HSE06-D3(BJ)//r2SCAN+rVV10 predicts that the reaction O-H* + HfCl4 → O-HfCl3* + HCl at a full inhibitor layer of aniline (bound by aniline + NH2* → C6H6N* + NH3; 3.8 per nm²), less one molecule per cell, on monoclinic HfO2(001) (aminated, bridging NH2: 3.8 nm⁻², bridging OH: 3.8 nm⁻²) (1.06 nm² cell) (remark: not checked against measurements; the slab has a lower form) has a reaction energy from the separated reactants to the separated products of -0.83 eV.
optB88-vdW//r2SCAN+rVV10 gives the reaction C3H8ClSi* + H2O → SiMe3Cl + OH* at a full inhibitor layer of chlorotrimethylsilane (bound by SiMe3Cl → SiC3H8Cl* + ½ H2; 2.5 per nm²) on clean (0001) facet of Ru (1.57 nm² cell) (remark: r2SCAN+rVV10 missed its lab check on layers' densities and losses; some of the layer's molecules broke further as it was packed) an energy of the separated products relative to the separated reactants, with surface annealing of -0.47 eV.
optB88-vdW//r2SCAN+rVV10 predicts that the reaction Mo(MeCp)(CO)2(NO) → Mo(MeCp)(CO)2(NO)* (between the inhibitors; Mo(MeCp)(CO)2(NO) = dicarbonyl(methylcyclopentadienyl)(nitrosyl)molybdenum) at a full inhibitor layer of butanethiol (bound by BuSH → C4H9S* + ½ H2; 6.1 per nm²), less one molecule per cell, on bare W(110) (1.48 nm² cell) (remark: not checked against measurements; the reference layer relaxed to a lower form) has a final-state energy with products adsorbed, relative to reactants at infinite separation of -1.50 eV.
r2SCAN+rVV10 predicts that the reaction MoO2Br* + H2 → MoHOBr(OH)* on TiN(111), with a full layer of O in the places of the next N, and H on one O in three, carrying the product of O-H* + MoO2Br2 → O-MoO2Br* + HBr (0.93 nm² cell) (remark: not checked against measurements; other bonds change too; the reference surface relaxed to a lower form) has a final-state energy with products adsorbed, relative to reactants at infinite separation of 0.16 eV.
r2SCAN+rVV10 predicts that the reaction Ru(tmm)(CO)3 → Ru(tmm)(CO)2* + CO* (Ru(tmm)(CO)3 = tricarbonyl(trimethylenemethane)ruthenium) at a full inhibitor layer of (dimethylamino)trimethylsilane (bound by SiMe3(NMe2) → SiC5H14N* + ½ H2; 1.9 per nm²) on clean (110) facet of Cu (1.08 nm² cell) (remark: not checked against measurements) has a final-state energy with products adsorbed, relative to reactants at infinite separation of 0.18 eV.
optB88-vdW//r2SCAN+rVV10 predicts that the reaction RuCp2 → Ru(C5H5)* + C5H5* (opening one of the surface's Si-O bonds; RuCp2 = bis(cyclopentadienyl)ruthenium) on amorphous SiO2 with 4.1 Si-CH3 per nm² (1.45 nm² cell) (remark: not checked against measurements; may include the release of crowding strain; one patch of a glass that a learned potential made; the slab may have a lower form) has a final-state energy with products adsorbed, relative to reactants at infinite separation of 3.36 eV.
optB88-vdW//r2SCAN+rVV10 predicts that the reaction [C6H5O]* + HfCl4 → Cl* + [C6H5O]HfCl3 at a full inhibitor layer of phenol (bound by phenol → C6H5O* + H*; 1.7 per nm²), less one molecule per cell, on a-Si3N4 with 4.3 NH2/nm² and 4.3 NH/nm² (1.16 nm² cell) (remark: not checked against measurements; its edge-sharing tetrahedra may be unusually reactive; one patch of a glass that a learned potential made; the slab has a lower form) has a final-state energy with products adsorbed, relative to reactants at infinite separation of -1.05 eV and a reaction energy from the separated reactants to the separated products of 0.29 eV.
HSE06-D3(BJ)//r2SCAN+rVV10 gives the reaction Co(C5H5)* + H2 → CoH(C5H5)* + H* (with that H on an atom that held the fragment) on amorphous Al2O3 with 7.2 OH per nm², carrying the product of O-H* + CoCp2 → O-Co(C5H5)* + CpH (1.11 nm² cell) (remark: not checked against measurements; its electronic state is in doubt; one patch of a glass that a learned potential made; the precursor's own reaction is doubtful; the product is barely a minimum; the reference surface isn't in its lowest form; the slab has a lower form) a final-state energy with products adsorbed, relative to reactants at infinite separation of 0.30 eV.